With r2SCAN+rVV10, we obtain for a neutral Ga atom on In's site in clean InN(0001)-(2×2) surface with In adatoms (cell cross-section 1.30 nm² parallel to the surface) (remark: this method missed its lab check) a segregation energy from the fifth atomic layer to the top atomic layer (a site that bears an adatom) (negative if favourable) of 0.15 eV. Calculations on a neutral Mg atom on In's site in clean InN(0001)-(2×2) surface with In adatoms (cell cross-section 1.30 nm² parallel to the surface) with RPBE//r2SCAN+rVV10 (remark: r2SCAN+rVV10 missed its lab check; includes a rearrangement of the surface; its electronic state is in doubt; the polar slab has an unscreened field) yield a segregation energy from the fifth atomic layer to the top atomic layer (a site that bears an adatom) (negative if favourable) of -0.57 eV.